First-principles data

We ran r2SCAN+rVV10//rev-vdW-DF2 on HCOOH(ads) → HCOO(ads) + H(ads) on Mo(110) at a (CH3)3CN precoverage of 2.9 nm⁻² (surface cell area 1.75 nm²) (remark: not checked against measurements) and found that its energy change of the surface reaction, each species adsorbed on its own is -1.54 eV. We ran r2SCAN+rVV10//rev-vdW-DF2 on the elementary step W(CH2)(CH3)5* + * → W(CH3)5* + CH2* on W(110) (remark: this method puts whole depositions too far uphill) and found that its energy change of the surface reaction, each species adsorbed on its own is -1.58 eV. We ran optB88-vdW//rev-vdW-DF2 on the elementary step Ir(cyclo[C(CH2)CHCHCHCH])(CHD)* → Ir(CHD)* + cyclo[C(CH2)CHCHCHCH]* over Ir(100) (chd: 1,3-cyclohexadiene) (remark: this method puts whole depositions too far uphill; an adsorbate's ring lies on the surface, and has nearly left its metal) and found that its energy change of the surface reaction, each species adsorbed on its own is -0.26 eV. We ran rev-vdW-DF2 on SiHBr2* → SiHBr* + Br* on the Si-terminated Mo5Si3(110) surface (remark: not checked against measurements) and found that its energy change of the surface reaction, each species adsorbed on its own is -0.38 eV.